First-principles data

According to r²SCAN+rVV10, Cm2CCl2 (P-3m1, #164) has a nearest-neighbour distance d(Cm–C) of 2.59 Å and a nearest-neighbour distance d(Cm–Cl) of 2.82 Å.
According to r²SCAN+U, Cr1 Nb2 O6 (C2/m, #12) has a Nb–O nearest-neighbor distance of 1.80 Å and a Cr–O nearest-neighbor distance of 2.01 Å.
At the r2SCAN level, Sr2PtO4 (Cmce) shows a Pt–O nearest-neighbor distance of 2.02 Å and a Sr–O nearest-neighbor distance of 2.44 Å.
According to r2SCAN, SrAlH5 (Pbcm) has an Al–H nearest-neighbor distance of 1.64 Å and a Sr–H nearest-neighbor distance of 2.40 Å.
According to r2SCAN, Cu1 Pd4 Pt4 (I4/mmm, #139) has a closest Pt–Pt contact distance of 2.69 Å and a Pd–Cu nearest-neighbor distance of 2.71 Å.
According to r2SCAN, Ag1 Cu4 Sn1 (F-43m, #216) has a closest Cu–Cu contact distance of 2.46 Å, a Cu–Ag nearest-neighbor distance of 2.89 Å and a Cu–Sn nearest-neighbor distance of 2.90 Å.
According to r²SCAN+rVV10, CrVSe4 (P2/m) has a V–Se nearest-neighbor distance of 2.48 Å and a Cr–Se nearest-neighbor distance of 2.49 Å.
According to r²SCAN+U, F1 Mn2 O3 (Amm2, #38) has a Mn–O nearest-neighbor distance of 1.85 Å and a Mn–F nearest-neighbor distance of 1.97 Å.
According to r2SCAN, Co2 Ge7 Sc3 (Cmmm, #65) has a Co–Ge nearest-neighbor distance of 2.23 Å and a Sc–Ge nearest-neighbor distance of 2.87 Å.
At the r2SCAN level, Ca1 Mg3 Sn2 (C2/m, #12) shows a Mg–Sn nearest-neighbor distance of 2.82 Å and a Ca–Sn nearest-neighbor distance of 3.33 Å.
At the r2SCAN level, N2 S1 Sb1 Ti4 (P-6m2, #187) shows a Ti–N nearest-neighbor distance of 2.12 Å, a Ti–S nearest-neighbor distance of 2.52 Å and a Ti–Sb nearest-neighbor distance of 2.85 Å.
At the r2SCAN level, Al3 Cu2 Hf1 Ir1 Zr2 (Amm2, #38) shows a Cu–Al nearest-neighbor distance of 2.50 Å, an Ir–Al nearest-neighbor distance of 2.59 Å, a Hf–Ir nearest-neighbor distance of 2.71 Å and a Zr–Ir nearest-neighbor distance of 2.75 Å.
At the r2SCAN level, Ba3 Pd4 Zn4 (I-43m, #217) shows a Pd–Zn nearest-neighbor distance of 2.51 Å and a Ba–Zn nearest-neighbor distance of 3.29 Å.
According to r2SCAN, titanite-type CaAlTaO5 has an Al–O nearest-neighbor distance of 1.75 Å, a Ta–O nearest-neighbor distance of 1.96 Å and a Ca–O nearest-neighbor distance of 2.31 Å.
At the r²SCAN+U+rVV10 level, Cl6 Cr1 Ga1 Tl2 (P-1, #2) shows a Cr–Cl nearest-neighbor distance of 2.36 Å, a Ga–Cl nearest-neighbor distance of 2.74 Å and a Tl–Cl nearest-neighbor distance of 3.26 Å.
According to r2SCAN, Ni3 Sc2 Zr1 (Cmmm, #65) has a Zr–Ni nearest-neighbor distance of 2.66 Å and a Sc–Ni nearest-neighbor distance of 2.74 Å.